formula	symmetry	system	theory	remark	result
an N vacancy near the interface of Si3N4 on the polar faces of GaN	-	3.9 Å into the GaN from interface 1, the Ga face, (0001), of GaN against Si3N4, total charge +1, reaction: the N vacancy + H2 → 2 H on its cations	HISS	one path at one site in one model; not checked against measurements	Ea (forward) 0.19 eV; activation energy of the reverse reaction 2.44 eV; ΔE_rxn -2.24 eV
3C-SiC	F-43m	Cu on C's site, charge +3, Cu relaxed off the site, like an interstitial beside a vacancy, no free-carrier scattering, 1e20 defects/cm³, 300 K, relaxation-time approximation	PBEsol (partly with r2SCAN force constants) + T-matrix and Boltzmann transport	the same calculation in r2SCAN missed its lab check on dopants that give free carriers; the defect's scattering is probably a little low; may not be converged in the phonon mesh; from a small supercell, whose images affect the defect strongly	frequency at which the cumulative κL reaches 50% of its total 1.8 THz; phonon mean free path (MFP) at which cumulative κ reaches 50% of the total 2700 nm
alpha-quartz silica	P3221	hydrogen interstitial neighboring a phosphorus-on-silicon substitution (H_i–P_Si), charge -1, spin 1/2, about C1 symmetry, nucleus: O with 1 Si at 1.59 Å and 1 P at 1.77 Å, 1.77 Å from the atom with the most spin	DD-PBE0 on HSE06 geometries	this charge is never the stable one	a_iso(¹⁷O) -92.8 MHz; ¹⁷O anisotropic HFCC A_aniso (A∥ = A_iso + 2A_aniso) -14.8 MHz; electric quadrupole interaction constant eQV_zz/h of O-17 -6.89 MHz; net spin within the atom's Voronoi cell 0.100 electrons
the gas-phase dissociative electron attachment e⁻ + SnFBr → SnBr⁻ + F	-	-	B2GP-PLYP-D3(BJ)//ωB97X-D3(BJ)	not checked against measurements	reaction threshold energy from thermochemistry at 0 K 3.65 eV